Simulation summary

1. clean Cu(111) surface, reaction RuO4 → RuO3* + O* at a full inhibitor layer of butanoic acid (bound by nPrCOOH → C4H7O2* + ½ H2; 6.1 per nm²), less one molecule per cell,, 1.48 nm² supercell: optB88-vdW//r2SCAN+rVV10 (remark: not checked against measurements; the inhibitors move aside, over an unknown barrier) E(adsorbed products) − E(separated reactants) -1.86 eV
2. isolated neutral K–Kr diatomic system, unrestricted formalism, lowest electronic state obtained: scalar-relativistic r2SCAN N↑ − N↓ at 0.25 Å separation 1, N↑ − N↓ at 0.3 Å separation 1, N↑ − N↓ at 0.35 Å separation 1, N↑ − N↓ at 0.4 Å separation 1, N↑ − N↓ at 0.45 Å separation 1, N↑ − N↓ at 0.5 Å separation 1
3. Si2ON2 (space group Cmc21, #36), point defect P_Si, μi = μi(pure element) for every species: DFT-HSE06 (remark: not checked against measurements) formation energy for EF in the middle of the band gap 2.93 eV, equilibrium charge state for a mid-gap Fermi level 1 e, ΔEf(q = +1) with the Fermi energy at the VBM -0.36 eV, ΔEf(q = -1) with the Fermi energy at the VBM 9.01 eV
4. LaSi2 (space group I41/amd, #141), point defect V_Si: DFT-r2SCAN (remark: not checked against measurements) saddle-point volume minus initial-state volume for a basal-plane jump -2.4 Å^3, Vineyard prefactor of the jump rate, basal-plane hop 65 THz, unstable-mode frequency (magnitude) at the saddle point for a jump in the ab plane 4.4 THz
5. the aqueous equilibrium [SnF(H2O)5]³⁺ + F⁻ ⇌ [SnF2(H2O)4]²⁺ + H2O: ωB97M-V/C-PCM//B3LYP-D4 with no outer waters (remark: the same calculation in ωB97M-V/SMD missed its lab check) log10 of the complex formation constant at 25 °C 38.7
6. the reaction CH2CCCH* → CH2CC* + CH* on Rh(211): harmonic transition-state theory on optB88-vdW//rev-vdW-DF2 (remark: the same calculation in rev-vdW-DF2 missed its lab check on barriers) log10 of the forward rate coefficient in s⁻¹ at 200 °C 0.5, log10 of the forward rate coefficient in s⁻¹ at 300 °C 2.7, log10 of the forward rate coefficient in s⁻¹ at 400 °C 4.3, log10(k_rev/s⁻¹) at 300 °C, per site at unit coverages -2.0
7. GaN, point defect Ge_N, charge +1, spin 1, about C3v symmetry, nucleus: Ga with 3 N at 1.90 to 1.92 Å and 1 Ge at 2.35 Å, 2.35 Å from the atom with the most spin, mean of 3 alike: r2SCAN on HSE06 geometries (remark: the isotropic part lacks core polarization; in a test radical the isotropic part was over 25% off the all-electron value) A_iso(⁶⁹Ga) 11.7 MHz, b(⁶⁹Ga) (axial hf term, A∥ = a + 2b) 26.0 MHz
8. MgO (space group Fm-3m), P migration by the interstitial mechanism, path: the lowest for long-range travel, charge +3: DFT-r2SCAN (remark: a rival form or path lies close; not checked against measurements) diffusion barrier at -1.5% volume change under isotropic (hydrostatic) strain 1.950 eV, diffusion barrier at +1.5% volume change under isotropic (hydrostatic) strain 1.825 eV, minimum hopping barrier among orientations at ε_biaxial = -2% in the (001) plane 1.877 eV, minimum hopping barrier among orientations at ε_biaxial = +2% in the (001) plane 1.586 eV, Em under [110] uniaxial stress at -1% strain (most favourable orientation) 1.891 eV, Em under [110] uniaxial stress at +1% strain (most favourable orientation) 1.808 eV
9. an isolated pair of neutral Ga and Cd atoms, lowest electronic state found, head-on collision, by centre-of-mass energy: scalar-relativistic Hartree-Fock (remark: not checked against measurements) turning-point distance for a collision energy of 1000 eV 0.630 Å, turning-point distance for a collision energy of 3000 eV 0.4555 Å
10. carbon-doped oxide (SiCOH) with one CH3 for every three Si (amorphous Si30C10O55H30 model), reaction Si-CH3 + HCl → Si-Cl + CH4 of one molecule with one Si-CH3 bond, transition-state structure for one Si–C bond (initially 1.84 Å) chosen for its low-lying TS, where the attacked Si has 3 O and 1 C neighbors and the leaving C has 3 H and 1 Si, at 110°, 111° and 112° to the bond: r2SCAN+rVV10 (remark: the glass is a bond-switching model) attacked-Si Bader charge 3.17 e, QTAIM charge of the leaving C atom -0.56 e, net atomic charge of the molecule's Cl from Bader analysis -0.69 e, partial charge (Bader) on the transferred H 0.16 e
11. amorphous In-Zn oxide (In:Zn = 1:2), O atom (bonded to 4 In; 2.55 Å from the defect) at an O vacancy holding one H (charge +1; as H on metal; the missing O was bonded to 1 In and 2 Zn; nearest metals Zn at 1.9 Å, In at 2.0 Å, Zn at 2.0 Å, In at 3.2 Å and Zn at 3.3 Å): DFT-r2SCAN (remark: not checked against measurements; a learned potential made the glass; without the cell's charged background, about 0.2 eV higher per unit of positive charge; with the core hole its sign may differ) initial-state O 1s core-level shift (CLS) from the mean O binding energy in the defect-free film 0.12 eV, initial-state ΔBE(O 1s) vs. the same atom without the defect 0.07 eV
12. amorphous GaZnO_x (Ga/Zn = 1/2), Zn atom (bonded to 4 O; 3.91 Å from the defect) at interstitial H (charge -1; as H on metal; nearest metals Zn at 1.7 Å, Zn at 1.7 Å, Zn at 2.8 Å, Ga at 2.8 Å and Zn at 3.1 Å): DFT-r2SCAN (remark: not checked against measurements; a learned potential made the glass; usually not the lowest form at this charge; without the cell's charged background, about 0.2 eV higher per unit of positive charge; with the core hole its sign may differ) initial-state Zn 1s core-level shift (CLS) from the mean Zn binding energy in the defect-free film -0.02 eV, initial-state ΔBE(Zn 1s) vs. the same atom without the defect -0.25 eV